{"compound": "Ti6InBi(001) surface", "space_group": "Amm2", "method": "r2SCAN", "adsorption energy of whole CO2 in r2SCAN [eV]": -3.01}
{"compound": "Na2Cu3O6", "space_group": "C2/m", "method": "r2SCAN", "volume [Å³/atom]": 12}
{"compound": "Ti2CBi", "space_group": "P63/mmc", "method": "r2SCAN", "shear modulus [GPa]": 54, "Young's modulus [GPa]": 141}
{"compound": "ReBe16Sn15As32", "space_group": "P-4", "method": "r²SCANh", "remark": "the magnetic order is undecided", "net magnetic moment [μB/atom]": 0.0}
{"compound": "LiNi6Ga6", "space_group": "Immm", "method": "r2SCAN", "shear modulus [GPa]": 73, "Young's modulus [GPa]": 186}
{"compound": "Lu2O2(O2)", "space_group": "C2/m", "method": "G0W0 with the Bethe-Salpeter equation (from r²SCAN)", "remark": "estimated for the indirect exciton, with the direct one at 4.99 eV", "calculated optical gap by G0W0 and the Bethe-Salpeter equation [eV]": 4.89}
{"compound": "CaCrF4", "space_group": "I4/mcm", "method": "PBEsol", "net magnetic moment [μB/atom]": 0.0}
{"compound": "MgBeTe2", "space_group": "I-42d", "method": "r²SCAN+rVV10", "binding energy of a hydrogen-like donor [meV]": 84.6, "orbital radius of a hydrogen-like donor [Å]": 10.6, "static permittivity that screens a point charge": 8.1}
{"compound": "Hf4BN3", "space_group": "R-3m", "method": "r²SCAN+rVV10", "density [g/cm³]": 13.15, "energy above competing phases [meV/atom]": 75, "cohesive energy [eV/atom]": 7.59, "states at Fermi level [per eV per atom]": 0.22}
{"compound": "Zr3Zn3N", "space_group": "Fd-3m", "method": "HSE06", "calculated band gap [eV]": 0.0}
{"compound": "Cu2InAlSeS3", "space_group": "P1", "method": "r2SCAN", "shear modulus [GPa]": 30, "Young's modulus [GPa]": 80}
{"compound": "realgar (As4S4)", "space_group": "P21/c", "method": "evGW0 from r²SCAN", "least direct gap by evGW0 [eV]": 3.05}
{"compound": "LiGe2P3", "space_group": "Cmc21", "method": "r2SCAN", "volume [Å³/atom]": 21}
{"compound": "SrZnBi2(118) surface", "space_group": "I4/mmm", "method": "r²SCAN+rVV10", "surface energy [J/m2]": 0.7}
{"compound": "LiBeP", "space_group": "P4/nmm", "system": "(001) surface", "method": "r2SCAN", "ionization energy [eV]": 3.2}
{"compound": "Y7RhPd40Sn8", "space_group": "I4/mmm", "method": "r2SCAN", "largest atomic moment [μB]": 1.00, "magnetisation [T]": 0.00, "size of the spin polarisation at Fermi level [%]": 0.00, "lead of parallel spins over the best other order [meV per magnetic atom]": -17}
{"compound": "VAl", "space_group": "Cmmm", "system": "no spin", "method": "r2SCAN", "formation energy [eV/atom]": -0.3}
{"compound": "Sm2C2Te", "space_group": "C2/m", "system": "(10-1) surface", "method": "r2SCAN", "surface energy [J/m2]": 0.6}
{"compound": "ordered Mg0.25Hg0.75Te", "space_group": "I-42m", "method": "r²SCAN+rVV10", "bulk modulus [GPa]": 42}
{"compound": "Sb8Te3(01-18) surface", "space_group": "R-3m", "method": "r²SCAN+D4", "surface energy [J/m2]": 0.4}
{"compound": "ordered Mg0.5Hg0.5Se", "space_group": "Pmn21", "method": "py-sc-fermi, on r²SCAN's energies with HSE06's band edges", "Fermi level at 700 K, above the valence-band top [eV]": 0.62, "log10 of the free holes per cm³ at 700 K": 15.7}
{"compound": "KIrS2", "space_group": "R-3m", "method": "r2SCAN", "calculated band gap [eV]": 1.5}
{"compound": "TaGe2", "space_group": "P6222", "system": "(11-21) surface", "method": "r2SCAN", "surface energy [J/m2]": 1.5}
{"compound": "Zr5FeSb3", "space_group": "P63/mcm", "method": "r2SCAN", "volume [Å³/atom]": 21}
{"compound": "InSn4Bi(010) surface", "space_group": "C2/m", "method": "RPBE", "remark": "perhaps lowered by a distortion", "surface energy [J/m2]": 0.2}
{"compound": "anti-Ruddlesden-Popper Ba4Bi2O", "method": "r²SCAN+rVV10", "formation energy [eV/atom]": -1.7}
{"compound": "SbTe2(01-12) surface", "space_group": "P-3m1", "method": "rev-vdW-DF2", "surface energy [J/m2]": 0.3}
{"compound": "ordered Sr0.875Ca0.125Cu2SiSe4(-111) surface", "space_group": "P1", "method": "r2SCAN", "surface energy [J/m2]": 0.3}
{"compound": "BaPbO2", "space_group": "C2/c", "system": "(001) surface, atoms: as cut, against: Si", "method": "r²SCAN+rVV10", "semilocal ionisation energy [eV]": 3.83, "semilocal electron affinity [eV]": 1.83}
{"compound": "Zr3PbC", "space_group": "Cmcm", "method": "r2SCAN", "formation energy [eV/atom]": -0.7}
{"compound": "CaGa4(100) surface", "space_group": "I4/mmm", "method": "r2SCAN", "surface energy [J/m2]": 0.7}
{"compound": "Cu2GeSe2S", "space_group": "Imm2", "method": "r2SCAN", "volume [Å³/atom]": 20}